{"formula": "PdCu", "sg": "R-3m", "xc": "vdW-DF-cx", "DOS near EF (about ±0.4 eV) [states/eV per atom]": 1.110}